Computed values

When KTb2CuS4 (Cmcm) (at 300 K) is calculated with r²SCAN, the intragrain lattice thermal conductivity along a for a grain size of 100 nm is 3.4 W/(m·K), the lattice thermal conductivity κ_L of an individual 100 nm crystallite along the b axis is 1.2 W/(m·K) and the c-axis lattice thermal conductivity of a single 100 nm grain is 1.6 W/(m·K).